Calculated properties

bond scission in a free OCH2CF3 molecule to form CF3 and HCHO (parent molecule: 2,2,2-trifluoroethoxyl radical) was studied in ωB97M-V//ωB97X-D3(BJ) (remark: not checked against measurements), where its 0 K bond dissociation energy equals 0.90 eV.

Within harmonic transition-state theory on r2SCAN+rVV10//rev-vdW-DF2, the reaction CH3NH* → CH3* + NH* on Mo(110) (remark: the same calculation in rev-vdW-DF2 missed its lab check on barriers) is found to have a log10(k1/s⁻¹), forward step, T = 200 °C of 0.6, a log10(k1/s⁻¹), forward step, T = 300 °C of 2.8, a log10(k1/s⁻¹), forward step, T = 400 °C of 4.4 and a log₁₀(k_−1/s⁻¹), reverse step, per site with θ = 1 for each reacting adsorbate, T = 300 °C of -11.3.